{"formula": "Nb4AlC2P", "sg": "P-6m2", "case": "Ge substituting for Al, 1 in 4", "xc": "HSE06", "substitution energy [eV]": 0.1}
{"formula": "Ho2SbO2", "sg": "I4/mmm", "xc": "r2SCAN", "volume [Å³/atom]": 20}